First-principles data

## Cu2FeGeSe4 (space group Pmn21)
r2SCAN results
formation energy: -0.32 eV per atom

## As2 O6 Rb2 Sn1 (space group P-3m1)
r²SCAN+rVV10 results
formation energy: -1.74 eV per atom

## Ag1 O2 Pt1 (space group P2/m)
r2SCAN results
formation energy: -0.46 eV per atom

## Co2 O15 P5 (space group P2/c)
r²SCAN+U results
formation energy: -2.16 eV per atom

## N3 Sc3 Zr1 (space group I-43m)
r2SCAN results
formation energy: -1.83 eV per atom

## PaPt3 (space group P63/mmc)
r2SCAN results
formation energy: -1.10 eV per atom

## triiron phosphide (Fe3P) (space group Fm-3m)
r2SCAN results
formation energy: -0.10 eV per atom
experiment: Fe3P (I-4): formation enthalpy -39 kcal/mol (298 K)

## Zr2GeTe (space group R3m)
r2SCAN results
formation energy: -0.97 eV per atom

## Sn5SbTe4 (space group I4/mmm)
r²SCAN+rVV10 results
formation energy: -0.22 eV per atom

## Ge4 Se1 Te3 (space group P2/c)
r²SCAN+rVV10 results
formation energy: -0.05 eV per atom

## MnGa2O4 (space group Imma)
r²SCAN+U results
formation energy: -2.10 eV per atom

## Cu2 Mo1 O5 (space group C2/m)
HSE06 results
formation energy: -1.32 eV per atom